1. scandium yttrium gallium nitride Sc₅YGaN₇ (R3m, #160): PET-OMat-S (machine-learned potential) Hill shear modulus 106.6 GPa, E_VRH 268.2 GPa, second-order elastic constant C11 360.4 GPa, second-order elastic constant C12 111.8 GPa, second-order elastic constant C13 83.81 GPa, second-order elastic constant C33 382.9 GPa